Computed values

Task: estimate the DFT (PBE) result for the (110) surface of Cs2BrI (space group P4/mmm) (12.4 Å film).
Answer: conduction band minimum below the vacuum level 1.4 eV

Task: estimate the DFT (LDA) result for ordered Ga$_{0.75}$Al$_{0.25}$As (11$\bar{2}$0) (space group P3m1) (4.0 Å film) (remark: doubtful: it includes the strain energy of another functional's geometry).
Answer: E$_{surf}$ 0.7 J/m^2

Q: What does DFT (PBEsol) give for Si substituting for Ti in Mg2TiGeO6 (space group R3) (1 in 4)?
A: The unit-cell edge length a is 4.977 angstrom, the cell parameter along the c axis is 13.75 angstrom, the average distance from the impurity site to the 6 nearest atoms is 1.828 angstrom and the lattice volume change on a per-atom basis is -1.634 %.

Q: What does DFT (PBE) give for HfZrSnGeO8 (space group Pm)?
A: The CBM effective mass is 0.36 m_e.

Q: What does DFT (PBEsol) give for a neutral Si vacancy in willemite-II Si3N4 (space group I-43d) (28-atom cell, Si-rich)?
A: The E$_f$ is 10.7 eV.

Q: What does DFT (PBEsol) give for In$_2$Al$_2$As$_3$Sb (space group Pm)?
A: The density ρ is 4.889 g/cm³, the average nearest-neighbor distance ⟨d$_{NN}$⟩ is 2.536 angstrom, the unit-cell edge length a is 6.906 angstrom, the lattice constant b is 4.215 angstrom, the cell parameter along the c axis is 7.353 angstrom and the conventional unit cell angle β is 90.28 °.

Task: estimate the PBE0@PBE result for In$_3$Al$_2$GaP$_3$As$_3$ (010) (space group Cm) (6.1 Å film).
Answer: IP 5.9 eV

Task: estimate the optB88-vdW result for intermetallic IrNi$_3$ (11$\bar{2}$0) (space group R$\bar{3}$m) (6.5 Å film).
Answer: net magnetization 0.5 μB per atom